{"compound": "OsSi", "space_group": "Pm-3m", "method": "DFT (PBEsol)", "cell parameter a [angstrom]": 2.938, "crystal density [g/cm^3]": 14.29, "mean nearest-neighbour distance [angstrom]": 2.545, "shortest Si–neighbor distance in the first coordination shell [angstrom]": 2.545, "longest Si–X distance (X = first-shell neighbor) [angstrom]": 2.545, "expt.": "a = 2.963 Å (CsCl type), density = 13.98 g/cm³ (CsCl type)"}
{"compound": "monoclinic InGa3Al2P6", "space_group": "Cm", "system": "+1.6% biaxial strain in the (100) plane", "method": "HSE06@PBE", "calculated direct band gap [eV]": 1.957}